Calculated properties

Q: What does rVV10 give for MgCu2-type V2Zr?
A: The V spin moment is 0.00 μ_B.